DFT results

When HgSe (space group C2) is calculated with PBEsol0, the calculated E_gap is 1.7 eV. In experiments on HgSe (F-43m), the band gap is 0.0 eV (zero-gap material).
We ran DFT (PBEsol) on the (112̄0) facet of Hf₆CN₂ (space group P3̄1m) (8.3 Å thick film) and found that its calculated E_gap is 0.0 eV.
We ran WC on Al₂CuAu₆ (space group Fmmm) and found that its calculated E_gap is 0.0 eV.
We ran HISS on a thin (100)-oriented layer of Pt₂MgCa₂ (thickness ≈ 9 Å, Cd substituted for the outermost Ca) and found that its calculated E_gap is 0.0 eV.
When ordered MoS₁.₂₅Se₀.₅Te₀.₂₅ (space group Pm) is calculated with HSE06+D3, the calculated E_gap is 1.5 eV.
When ordered ZnSiP₀.₅As₁.₅ (space group C2) is calculated with HSE06 hybrid DFT, the calculated E_gap is 1.8 eV.
We ran HSE06+D3(BJ) on ordered InGaTe₀.₅S₂.₅ (space group Cm) and found that its calculated E_gap is 1.8 eV.
When L12 InPt₃ is calculated with HISS, the calculated E_gap is 0.0 eV. Experiment gives it a band gap of 0 eV (Cu3Au type, a metal, no gap).
When Zn₂Ag₂TeO₆ (space group C2/m) is calculated with HSE06 hybrid DFT, the calculated E_gap is 2.1 eV.
When the (110) facet of Hf₃Co₂Si₄ (space group C2/m) (10.7 Å thick film) is calculated with HSE06 hybrid DFT, the calculated E_gap is 0.0 eV.
We ran DFT (PBEsol) on the (100) facet of Ga₂Y₂Mg (space group P4/mbm) (14.6 Å thick film) and found that its calculated E_gap is 0.0 eV.
When NiPt₂Fe₂Mn (space group P4/mmm) is calculated with r2SCAN meta-GGA (remark: not the ground state), the calculated E_gap is 0.0 eV.